| Crystal | System | Theory | Remark | Spin density integrated over the atom's Voronoi cell [electrons] |
|---|---|---|---|---|
| Si | interstitial scandium (Sc_i), charge 0, spin 3/2, about Td symmetry, nucleus: Sc with 10 Si at 2.50 to 2.79 Å, part of the defect and with the most spin | PBEsol on HSE06 geometries | the ground state is unsure; sensitive to the k-mesh | 0.469 |